Calculated properties

(11-20)-oriented CoPt2Rh surface (space group R-3m), 8.1 Å thick film | BEEF-vdW | density of states within about 0.2 eV of the Fermi level: 1.526 states/eV per atom | spin polarisation near the Fermi level: -19.91 % | largest spin moment on one atom: 2.040 μB
GaMgPd (space group I4mm) | r²SCAN+rVV10 | density of states within about 0.2 eV of the Fermi level: 0.270 states/eV per atom | mean Fermi velocity: 8.929 10⁵ m/s
(10-11)-oriented Mo5Ta2 surface (space group R-3m), 3.8 Å thick film | DFT (PBEsol) | density of states within about 0.2 eV of the Fermi level: 1.278 states/eV per atom
(10-10)-oriented In3Rh2Sc3 surface (space group P-62m), 12.8 Å thick film | DFT (PBEsol) (remark: doubtful) | density of states within about 0.2 eV of the Fermi level: 0.638 states/eV per atom
(11-20)-oriented LaScSe2 surface (space group R-3m), 4.0 Å thick film | r²SCAN+D3(BJ)+SOC (remark: doubtful) | density of states within about 0.2 eV of the Fermi level: 0.898 states/eV per atom
(110)-oriented Ga5Mg surface (space group C2/m), 7.3 Å thick film | DFT (PBEsol) | density of states within about 0.2 eV of the Fermi level: 0.286 states/eV per atom
Cu3Sn, (001) film, about 10 Å thick | r2SCAN meta-GGA | density of states within about 0.2 eV of the Fermi level: 0.374 states/eV per atom
NiHfAs2 (space group Pnma), (001) surface, 19.4 Å film | TASK | density of states within about 0.2 eV of the Fermi level: 0.458 states/eV per atom
AgBiSn (space group I4mm) | OFR2 | density of states within about 0.2 eV of the Fermi level: 0.476 states/eV per atom
OsAl (space group Pm-3m) | DFT-LDA | density of states within about 0.2 eV of the Fermi level: 0.614 states/eV per atom | mean Fermi velocity: 7.308 10⁵ m/s
(10-10)-oriented P2RuSc6 surface (space group P-62m), 18.5 Å thick film | DFT-LDA | density of states within about 0.2 eV of the Fermi level: 1.088 states/eV per atom
CoNbTi2, slab model of the (110) surface, roughly 8 angstroms thick, using the ordered phase's crystallographic axes, outermost cobalt atoms replaced by iridium | BEEF-vdW | density of states within about 0.2 eV of the Fermi level: 1.119 states/eV per atom
Mo2VS3Se3 (space group Cm), sheet, 2 layers | DFT-LDA | density of states within about 0.2 eV of the Fermi level: 0.435 states/eV per atom
CoPdGe2Si2 (space group R3m), (11-20) surface, 4.0 Å film | SG4 | density of states within about 0.2 eV of the Fermi level: 0.506 states/eV per atom
Cu5Pt6Sb, slab model of the (001) surface, roughly 12 angstroms thick, using the ordered phase's crystallographic axes, outermost copper atoms replaced by gold | r2SCAN meta-GGA | density of states within about 0.2 eV of the Fermi level: 0.438 states/eV per atom
As2BaIr (space group Cmcm) | vdW-DF2 | density of states within about 0.2 eV of the Fermi level: 0.407 states/eV per atom
Ag3Pt (space group R-3m) | DFT (PBEsol) | density of states within about 0.2 eV of the Fermi level: 0.331 states/eV per atom | mean Fermi velocity: 9.719 10⁵ m/s | shear modulus (Hill average): 49.90 GPa | Young's modulus (Hill average): 135.3 GPa | elastic constant C11: 262.4 GPa | elastic constant C12: 121.8 GPa
Ba8CuGa2 (space group C2/m), (001) surface, 15.0 Å film | DFT (PBEsol) | density of states within about 0.2 eV of the Fermi level: 1.180 states/eV per atom
La2IrPd (space group Fm-3m) | HSE06 hybrid DFT | density of states within about 0.2 eV of the Fermi level: 0.524 states/eV per atom | mean Fermi velocity: 6.449 10⁵ m/s
(001)-oriented Hf4N4Nb surface (space group I4/m), 9.1 Å thick film | r²SCAN+rVV10 | density of states within about 0.2 eV of the Fermi level: 0.328 states/eV per atom
AtC2Ca2 (space group C2/c) | SG4 | density of states within about 0.2 eV of the Fermi level: 0.494 states/eV per atom
(10-10)-oriented Co2Ga3Ti3 surface (space group P-62m), 22.8 Å thick film | r²SCAN+rVV10 | density of states within about 0.2 eV of the Fermi level: 0.602 states/eV per atom
(100)-oriented Ba2Ca4Sr3 surface (space group C2/m), 8.3 Å thick film | r2SCAN meta-GGA | density of states within about 0.2 eV of the Fermi level: 1.385 states/eV per atom
SrPtGa3 (space group Cmcm) | GAM | density of states within about 0.2 eV of the Fermi level: 0.328 states/eV per atom
Pd2B (space group Pnnm), (010) surface, 10.2 Å film | r2SCAN meta-GGA | density of states within about 0.2 eV of the Fermi level: 0.271 states/eV per atom
NbO (space group Pm-3m) | DFT (PBEsol) | density of states within about 0.2 eV of the Fermi level: 0.370 states/eV per atom
Ru5Ni2 (space group R-3m) | r2SCAN meta-GGA | density of states within about 0.2 eV of the Fermi level: 1.266 states/eV per atom
Au4Mg3Y2, slab model of the (10-10) surface, slab thickness of about 8 Å, surface indexed in the ordered cell | rMGGAC | density of states within about 0.2 eV of the Fermi level: 0.509 states/eV per atom
TiTaW2 (space group Imm2), (010) surface, 4.5 Å film | r2SCAN meta-GGA | density of states within about 0.2 eV of the Fermi level: 1.275 states/eV per atom
Ga3Ir2Pd (space group P4/mmm) | r2SCAN meta-GGA | density of states within about 0.2 eV of the Fermi level: 0.221 states/eV per atom
(100)-oriented tetragonal Al3CePd surface, 6.4 Å thick film | r²SCAN+D3(BJ) | density of states within about 0.2 eV of the Fermi level: 1.694 states/eV per atom
(010)-oriented IrNi5 surface (space group Cm), 6.4 Å thick film | HSE06 hybrid DFT | density of states within about 0.2 eV of the Fermi level: 0.178 states/eV per atom | spin polarisation near the Fermi level: 13.85 % | largest spin moment on one atom: 1.143 μB